ZnCd₃S₂Te₂ (space group Fmm2); HISS+SOC; calculated smallest direct gap 1.538 eV
InTaO₄ (space group Cmmm), on the lattice of GaTaO4; hybrid DFT (HSE06); calculated band-gap energy 4.5 eV
Li₄Rh₄PbSi₃ (space group I4mm); DFT (r2SCAN); enthalpy of formation -0.6 eV per atom
MgAuZn₂Se₄ (space group I4̄2m); DFT (r2SCAN); frequency of the lowest Γ-point optical mode (negative values denote imaginary frequencies) 34.86 cm⁻¹
CuAgSn (space group R3̄m); DFT-PBEsol; electron-phonon resistivity at 300 K 9 μΩ cm
Sc₂InAlGaN₅ (space group Cm); evGW@r2SCAN; calculated band-gap energy 3.5 eV
ZnTlAlSe₃Te (space group P1); DFT (r2SCAN) (remark: doubtful); static relative permittivity 13
SeOF₂ (space group P2₁/m); sX-LDA; calculated band-gap energy 5.5 eV
Zn2TeSe (space group Cm), +2.4% biaxial strain in the (001) plane; MACE-MPA-0 (machine-learned potential); V/N 32 Å³ per atom
Mn₂NiPt₉ (space group P3̄m1); PET-OMat-S (machine-learned potential); V/N 15 Å³ per atom
In₄NP₂As (space group R3m), at 8 GPa; hybrid DFT (HSE06); calculated band-gap energy 0.0 eV
ZrPt5Sb (space group P4/mmm); PET-MAD-S 1.6 (machine-learned potential); V/N 18 Å³ per atom
TaInF₆ (space group Fm3̄m); r2SCAN+SOC; CBM effective mass 3.90 m_e
Li6SbAs (space group P-6m2), 1 + 1 superlattice; WC; directionally averaged hole effective mass (harmonic mean) 0.408 m_e
Pt₂Rh (space group I4/mmm); optB88-vdW; V/N 15 Å³ per atom
VAgGa (space group P4/nmm); DFT-PBEsol (remark: without LO-TO splitting); highest-frequency Γ mode without LO–TO splitting 318 cm⁻¹